Calculated properties

ruthenium (0001) bearing a complete H adlayer in the fcc positions, C atom (in C2H2F3O2; bonded to H, 2 O and C) of reacted CF3COOH (turned into C2H2F3O2 (with H from the slab, on Ru)), adsorbed at an areal density of 0.99/nm²
functional: r²SCAN+rVV10
remark: other products may be lower
d(C–H): 1.10 angstrom
shortest C–O bond: 1.38 angstrom
length of the longest carbon–oxygen bond: 1.41 angstrom
C–C bond length: 1.53 angstrom
Δz above the uppermost heavy atom of the adsorbate-free surface: 2.9 angstrom

pristine molybdenum (110) substrate, C atom (bonded to H, 2 C and Ru, and to Mo of the surface; one of 2 alike) of intact adsorbed RuCp2, adsorbed at an areal density of 0.89/nm²
functional: r²SCAN+rVV10
remark: partly dissociated, with a bond stretched by over 18%
d(C–H): 1.08 angstrom
smallest bonded C–C distance: 1.46 angstrom
longest C-C bond distance: 1.51 angstrom
d(C–Ru): 2.40 angstrom
C–Mo(surf) bond length: 2.39 angstrom
Δz above the uppermost heavy atom of the adsorbate-free surface: 2.5 angstrom

SiO2(101) (α-cristobalite, single SiOH: 4.9 nm⁻²), C atom (in C7H15N2, which has no bond to the surface; bonded to H and 2 C) of reacted N,N'-dimethyl-2,4-pentanediimine (enamine) (turned into C7H15N2 (with H from the slab, with no bond to the surface)), adsorbed at an areal density of 0.61/nm²
functional: r²SCAN+rVV10
remark: other products may be lower
d(C–H): 1.08 angstrom
smallest bonded C–C distance: 1.39 angstrom
longest C-C bond distance: 1.41 angstrom
Δz above the uppermost heavy atom of the adsorbate-free surface: 1.7 angstrom

Ir(111) surface with a 1/4 ML (2×2) oxygen overlayer in fcc hollow sites, C atom (bonded to H, N and C; one of 2 alike) of intact adsorbed pyridine, adsorbed at an areal density of 0.98/nm²
functional: r²SCAN+rVV10
remark: at best metastable, as a reacted form is lower
d(C–H): 1.08 angstrom
d(C–N): 1.35 angstrom
C–C bond length: 1.38 angstrom
Δz above the uppermost heavy atom of the adsorbate-free surface: 1.7 angstrom

chlorine-passivated Si(100)-2×1 surface with a single Cl on every dimer atom, C atom (in C4H12HfO4; bonded to 3 H and O; one of 4 alike) of reacted Hf(OMe)4 (turned into C4H12Cl2HfO4 (with Cl2 from the slab, on Si)), adsorbed at an areal density of 0.85/nm²
functional: r²SCAN+rVV10
remark: other products may be lower
d(C–H): 1.09 angstrom
d(C–O): 1.39 angstrom
Δz above the uppermost heavy atom of the adsorbate-free surface: 2.8 angstrom

hydroxylated α-Al2O3(0001) slab carrying 15.3 bridging OH groups per square nanometer of surface, C atom (bonded to 3 H and O; one of 4 alike) of intact adsorbed Sn(OMe)4, adsorbed at an areal density of 0.73/nm²
functional: r²SCAN+rVV10
d(C–H): 1.09 angstrom
d(C–O): 1.42 angstrom
Δz above the uppermost heavy atom of the adsorbate-free surface: 3.1 angstrom

bare m-HfO2(-111) surface, C atom (bonded to H and 2 O, and to O of the surface) of intact adsorbed HCOOH, adsorbed at an areal density of 0.76/nm²
functional: r²SCAN+rVV10
remark: at best metastable, as a reacted form is lower
d(C–H): 1.10 angstrom
shortest C–O bond: 1.32 angstrom
length of the longest carbon–oxygen bond: 1.53 angstrom
C–O(surf) bond length: 1.39 angstrom
Δz above the uppermost heavy atom of the adsorbate-free surface: 1.0 angstrom

bare Si0.5Ge0.5(100), with buckled dimers (p(2×2)), C atom (in C4H12NSi; bonded to 3 H and N; one of 2 alike) of reacted SiMe2(NMe2)2 (split into C4H12NSi (on Ge and Si) and C2H6N (on Si)), coverage 0.82 per nm²
functional: r²SCAN+rVV10
remark: one random arrangement of the alloy; other products may be lower
d(C–H): 1.09 angstrom
d(C–N): 1.49 angstrom
Δz above the uppermost heavy atom of the adsorbate-free surface: 0.9 angstrom

amorphous Si3N4 slab terminated by NH2 (4.3 nm⁻²) and NH (4.3 nm⁻²), C atom (bonded to 3 H and N; C-N 1.48 Å; one of 7 alike) of intact adsorbed Hf(NMe2)4, adsorbed at an areal density of 0.86/nm²
functional: r²SCAN+rVV10
remark: one small patch, and a learned potential made the glass; the surface is metastable, as it has a lower form; a bond of the surface opens
d(C–H): 1.09 angstrom
Δz above the uppermost heavy atom of the adsorbate-free surface: 0.8 angstrom

pristine surface of amorphous InGaZnO4, C atom (bonded to H and 2 C, and to Zn of the surface) of intact adsorbed MgCp2, adsorbed at an areal density of 0.86/nm²
functional: r²SCAN+rVV10
remark: one small patch, and a learned potential made the glass; partly dissociated, with a bond stretched by over 18%; at best metastable, as a reacted form is lower
d(C–H): 1.09 angstrom
smallest bonded C–C distance: 1.43 angstrom
longest C-C bond distance: 1.44 angstrom
C–Zn(surf) bond length: 2.15 angstrom
Δz above the uppermost heavy atom of the adsorbate-free surface: 0.5 angstrom

pristine NiSi(010) in the Pnma setting with b as the smallest lattice parameter, C atom (bonded to H, 2 C and Mg; one of 5 alike) of intact adsorbed MgCp2, adsorbed at an areal density of 0.89/nm²
functional: r²SCAN+rVV10
remark: the thin slab distorts; the surface is metastable, as it has a lower form; partly dissociated, with a bond stretched by over 18%; at best metastable, as a reacted form is lower
d(C–H): 1.08 angstrom
C–C bond length: 1.42 angstrom
d(C–Mg): 2.36 angstrom
Δz above the uppermost heavy atom of the adsorbate-free surface: 4.6 angstrom

bare AlN (10-10) substrate, C atom (bonded to 3 H and In) of intact adsorbed InMe3, adsorbed at an areal density of 1.08/nm²
functional: r²SCAN+rVV10
remark: partly dissociated, with a bond stretched by over 18%; at best metastable, as a reacted form is lower
d(C–H): 1.09 angstrom
d(C–In): 2.15 angstrom
Δz above the uppermost heavy atom of the adsorbate-free surface: 3.6 angstrom